DFT results

Compound; Space group; Theory; Remark; Result
IrRbCsCl₄Br₂; I4̄m2, tetragonal; PBEsol+SOC; doubtful; "DOS within ~0.2 eV of EF 0.497 states/eV per atom; maximum spin magnetic moment on a single atom 0.121 Bohr magnetons; largest orbital moment magnitude on any atom 0.207 Bohr magnetons"
SnF₄; C2/c, monoclinic; rVV10; -; me* 0.42 m_e